Simulation summary

compound & space group & case & theory & remark & result \\
\hline
rutile TiO2 & No. 136 & Mg-for-Ti substitution, net spin 0 μB at charge 0 and 1 μB at charge -1, in a metastable form at charge -1 & HSE06 & the same atoms are lower as another defect; one charge is never the lowest (negative U); depends on the cell's size; the host also self-traps holes; such barriers missed their lab check, and real ones can be far lower & classical capture barrier from the configuration-coordinate curves (hole capture at charge -1) 1.17 eV \\
interstitial O at the Σ5 (310)[001] symmetric tilt grain boundary in θ-CuAl2 & - & 1.1 solute atoms per nm² & r2SCAN & may include another fault beside the boundary & shortest O-Al distance 1.91 Å; expansion normal to the boundary, relative to the clean one 0.05 Å \\
Ta2Si & No. 140 & free-standing (101) slab, 1.76 nm thick,, 27 atomic layers, both faces Ta-terminated and cut 0.34 Å above the next Si layer & PBEsol on rescaled r2SCAN geometries & not checked against measurements & excess energy over the bulk crystal (0 K) 0.322 eV/atom; excess energy per nominal surface area (0 K) 2.85 J/m² \\
a-InZnO (In:Zn = 5:1) & - & In atom (with a share of the trapped electrons; neighbours O at 2.11, 2.17, 2.17 and 2.62 Å; nearest metal In at 2.78 Å; 3.29 Å from the defect) at interstitial H (charge -1; as a hydroxyl; nearest metals In at 2.7 Å, In at 2.7 Å, In at 2.9 Å, In at 3.3 Å and In at 3.3 Å) & r2SCAN & a learned potential made the glass; metals trap two of the electrons, and in HSE06 such forms are almost never as stable as charge +1; includes a lasting rearrangement of the glass & gain of s electrons in the atom's sphere (relative to the same atom without the defect) 0.13 \\
amorphous indium gallium zinc oxide with an atomic ratio of In:Ga:Zn = 3:2:1 & - & Zn atom (bonded to 4 O; 2.70 Å from the defect) at interstitial H (charge -1; as H on metal; nearest metals Ga at 1.6 Å, In at 2.3 Å, Zn at 2.7 Å, In at 2.8 Å and In at 3.3 Å) & HSE06 on r2SCAN geometries & such values missed their lab check; a learned potential made the glass; usually not the lowest form at this charge & quadrupole coupling C_Q of ⁶⁷Zn 26.3 MHz \\
gaseous B(SH) & - & name: (sulfanyl)boron & binary-encounter-Bethe (BEB) theory on G0W0 levels//ωB97X-D3(BJ) & not checked against measurements & electron energy at the peak of the ionization cross section 61 eV \\
a-GaZnO (Ga:Zn = 2:1) & - & Ga atom (bonded to 6 O; to 4 O without the defect; 2.66 Å from the defect) at interstitial H (charge -1; as a hydroxyl; nearest metals Ga at 2.5 Å, Ga at 2.7 Å, Ga at 3.1 Å, Ga at 3.3 Å and Ga at 3.3 Å) & LAK on r2SCAN geometries & such values missed their lab check; a learned potential made the glass; metals trap two of the electrons; includes a lasting rearrangement of the glass & quadrupole coupling C_Q of ⁷¹Ga -21.5 MHz \\
(111) face of bare aluminum & - & ordered monolayer of the alcohol C4H10O (R-OH → RO* + ½ H2, R = butyl), 4.15 molecules per nm², 2 per cell & r2SCAN+rVV10 on rev-vdW-DF2 geometries & this kind of calculation missed its lab check; such changes were mostly too negative; a thicker slab binds a little more weakly & change in work function on coating -1.94 eV \\
α-quartz SiO2 & No. 154 & complex formed by H in an interstitial position and a Sn-for-Si substitution, net spin 1 μB at charge 0 and 0 μB at charge -1 & HSE06 & it has rearranged away from the named sites; such values missed their lab check & emission width at 0 K (electron capture at charge 0) 0.51 eV \\
amorphous Ta3N5 network & - & reaction Ta-N + NH3 → Ta-NH2 + H-N of one molecule with one Ta-N bond, at one 1.97 Å bond picked for a low transition state, with the attacked Ta bonded to 5 N, and the leaving N to 3 Ta at angles of 100° and 135° to the bond, at the transition state & r2SCAN+rVV10 & a learned potential made the glass; other bonds change too; the attacked bond doesn't fully break & imaginary wavenumber with the rest of the glass held still 716 cm-1; distance from the attacked Ta to the leaving N 2.08 Å; distance from the attacked Ta to the molecule's N 2.66 Å; distance from the molecule's N to the transferred H 1.38 Å; distance from the leaving N to the transferred H 1.16 Å \\
the gas-phase ligand exchange MoF5 + Al(N(CH3)2)3 → Mo(N(CH3)2)F4 + Al(N(CH3)2)2F & - & - & transition-state theory with Eckart tunneling on ωB97M-V//ωB97X-D3(BJ) & not checked against measurements; in ωB97M-V at 300 °C it's limited by collisions, so only an upper bound; a lower saddle may exist; overstated, as the saddle lies below the reactants; the pair may be trapped as a complex & log10 of the reaction probability per collision (100 °C, high-pressure limit) 0.0; log10 of the reaction probability per collision (200 °C, high-pressure limit) 0.0; log10 of the reaction probability per collision (300 °C, high-pressure limit) 0.0; log10 of the reaction probability per collision (400 °C, high-pressure limit) 0.0 \\
CuAl & No. 12 & F at a vacancy of Cu near Cu on Al's site, replacing one 4i Al atom whose nearest neighbor is Cu at 2.43 Å, cell with β = 125° & RPBE + defect scattering theory & not checked against measurements; less reliable, as a host atom has left its site & residual resistivity in the dilute limit (averaged over directions) 18.7 μΩ cm per at.% \\
bare amorphous HfO2 & - & O atom (in C2H5O; bonded to C, and to Hf of the surface; accepting an H bond from O) of reacted EtOH (split into C2H5O (on Hf) and H (on O)), coverage 0.84 per nm² & HSE06 ΔSCF on r2SCAN+rVV10 geometries & not checked against measurements; one small patch, and a learned potential made the glass; other products may be lower & core-level O 1s binding-energy shift (relative to O bonded to H and C in gaseous EtOH) -2.40 eV \\
MgO & Fm-3m & Li on Mg's site next to N on O's site, in its lowest form at each charge & HSE06 & the supercell may bias an open shell's anisotropy; not checked against measurements & slope of the formation energy with tensile biaxial strain in the (001) plane (charge +3, Fermi level at the valence band top, minimum over orientations) -236 meV/%; slope of the formation energy with tensile biaxial strain in the (001) plane (charge +3, Fermi level at the valence band top, maximum over orientations) -212 meV/%; slope of the formation energy with tensile strain under uniaxial stress along [110] (charge +3, Fermi level at the valence band top, minimum over orientations) -181 meV/%; slope of the formation energy with tensile strain under uniaxial stress along [110] (charge +3, Fermi level at the valence band top, maximum over orientations) -44 meV/% \\
4H-SiC & - & complex formed by a Si monovacancy and a Ga-for-Si substitution, on the hexagonal site of Si and the hexagonal site of Si, net spin 2 μB at charge -1 and 3 μB at charge -2 & r2SCAN + one-dimensional multiphonon theory with HSE06 coupling & the same atoms are lower as another defect; the spin is unsure; may be a broken-symmetry spin state; the pair isn't bound at some charges; other routes probably dominate; such values missed their lab check badly, and real capture can be far faster & direct multiphonon capture cross-section at 300 K (hole capture at charge -2) 3.2e-20 cm² \\
underdense amorphous InGaZnO4 of density 4.75 g/cm³ & - & In atom (neighbours O at 1.98, 2.03, 2.09 and 2.12 Å; nearest metal In at 3.22 Å; 5.45 Å from the defect) at an O vacancy (charge +1; the missing O was bonded to 2 In and 1 Zn; nearest metals In at 2.1 Å, Zn at 2.4 Å, Zn at 2.8 Å, Zn at 3.7 Å and Ga at 4.0 Å) & HSE06 on r2SCAN geometries & not checked against measurements; a learned potential made the glass; this method's Ga and In couplings were 30 to 70% too small in two measured radicals; the isotropic part lacks core polarization; this form is never the stable one in HSE06 & isotropic ¹¹⁵In hyperfine coupling 20.2 MHz; principal ¹¹⁵In hyperfine value (smallest in size) 17.7 MHz; principal ¹¹⁵In hyperfine value (middle in size) 18.4 MHz; principal ¹¹⁵In hyperfine value (largest in size) 24.6 MHz \\